Simulation summary

When Au1 Zn5 (space group F$\bar{4}$3m) is calculated with PBEsol, the density of states within about 0.2 eV of the Fermi energy is 0.333 states/eV per atom and the total energy with respect to the Cmmm structure is 66.75 meV per atom.
We ran PBEsol on C1 Ge2 Ni2 Y2 (space group C2/m) and found that its density of states within about 0.2 eV of the Fermi energy is 0.696 states/eV per atom.
We ran TPSS on chromium mononitride (CrN) (space group P6$_3$/mmc) and found that its density of states within about 0.2 eV of the Fermi energy is 0.687 states/eV per atom.
We ran HSE06 on C2 Hf3 S2 Sc1 (space group P3m1) and found that its density of states within about 0.2 eV of the Fermi energy is 0.245 states/eV per atom.
When 1T-niobium ditelluride is calculated with r2SCAN+SOC, the density of states within about 0.2 eV of the Fermi energy is 0.648 states/eV per atom.
When Cd6Cu (space group R-3) is calculated with vdW-DF3-opt1, the density of states within about 0.2 eV of the Fermi energy is 0.341 states/eV per atom.
We ran WC on Al7 Ti1 (space group Fm$\bar{3}$m) and found that its density of states within about 0.2 eV of the Fermi energy is 0.651 states/eV per atom.
We ran WC on Ba2 Cu1 O6 W1 (space group I4/mmm) (biaxially strained by +2% in the (001) plane) (remark: doubtful: the run may have ended in a false, metastable or unconverged electronic or spin state) and found that its density of states within about 0.2 eV of the Fermi energy is 0.357 states/eV per atom and its largest on-site spin moment is 0.000 μB.
We ran LDA on RhNiAgIr3 (space group Amm2) and found that its density of states within about 0.2 eV of the Fermi energy is 1.419 states/eV per atom.
We ran MS0 on Co2AlGa2 (space group P-3m1) and found that its density of states within about 0.2 eV of the Fermi energy is 0.769 states/eV per atom.
We ran LDA on Al1 C2 In1 Nb4 (space group P$\bar{6}$m2) (at the lattice parameters of V$_4$InAlC$_2$) and found that its density of states within about 0.2 eV of the Fermi energy is 0.347 states/eV per atom.
When vanadium monosulfide (VS) (space group Pnma) (biaxially strained by -2.4% in the (010) plane) is calculated with LAK, the density of states within about 0.2 eV of the Fermi energy is 0.825 states/eV per atom.
We ran HSE06 on Au1 Cu1 Pd2 Sn2 (space group P3m1) and found that its density of states within about 0.2 eV of the Fermi energy is 0.257 states/eV per atom.
When Mo1 N4 Ru2 V1 (space group P3m1) is calculated with TASK, the density of states within about 0.2 eV of the Fermi energy is 0.602 states/eV per atom.
We ran PBEsol on As1 Cu1 Pd1 S1 Se1 (space group Cmc2$_1$) and found that its density of states within about 0.2 eV of the Fermi energy is 0.346 states/eV per atom.
We ran HSE06 on Co2 Ge1 Ru1 Si2 (space group Amm2) (uniaxially strained by +2% along [001], zero transverse strain) and found that its density of states within about 0.2 eV of the Fermi energy is 0.201 states/eV per atom, its spin polarisation near the Fermi level is 16.95 % and its largest on-site spin moment is 1.264 μB.
When Y3AuZn2Al3 (space group P-62m) is calculated with MS-B86bl, the density of states within about 0.2 eV of the Fermi energy is 0.457 states/eV per atom.
When W2B3 (space group Cmcm) (on the lattice of Cr2B3) is calculated with r2SCAN, the density of states within about 0.2 eV of the Fermi energy is 0.296 states/eV per atom, the Voigt–Reuss–Hill shear modulus is 344.4 GPa, the VRH Young's modulus is 891.4 GPa, the ν (Hill average) is 0.294, the longitudinal sound velocity v$_l$ (polycrystalline) is 8.281 km s⁻¹ and the v$_t$ (polycrystal) is 4.472 km s⁻¹.
We ran PBEsol+D3(BJ) on Ba1 Sb1 (space group C2/m) and found that its density of states within about 0.2 eV of the Fermi energy is 0.248 states/eV per atom and its average band velocity magnitude at E$_F$ is 2.823 10⁵ m/s.
We ran LDA on A15 V3Si (space group Pm-3n) (-1.5% uniaxial strain along [111]) and found that its density of states within about 0.2 eV of the Fermi energy is 1.502 states/eV per atom.
We ran r2SCAN+SOC on Ag4 Bi1 Pb1 (space group F$\bar{4}$3m) and found that its density of states within about 0.2 eV of the Fermi energy is 0.367 states/eV per atom.
When In1 P1 S1 Te2 (space group Imm2) (P = 0.5 GPa) is calculated with r2SCAN (remark: doubtful), the density of states within about 0.2 eV of the Fermi energy is 0.312 states/eV per atom.
We ran r2SCAN on Co4 Ir3 (space group Imm2) (remark: not the ground state) and found that its density of states within about 0.2 eV of the Fermi energy is 1.030 states/eV per atom, its spin polarisation near the Fermi level is -37.21 % and its largest on-site spin moment is 2.064 μB.
When Cu3 Se2 (space group R32) (P = 4 GPa) is calculated with OFR2, the density of states within about 0.2 eV of the Fermi energy is 0.845 states/eV per atom.